Task: estimate the r2SCAN result for monoclinic HfZrTa$_{2}$Se$_{8}$ [C2/m] (remark: doubtful: it includes the strain energy of another functional's geometry).
Answer: energy relative to the composition-weighted average of HfTaSe$_{4}$ and ZrTaSe$_{4}$ in their P-3m1 forms 0.166 meV atom⁻¹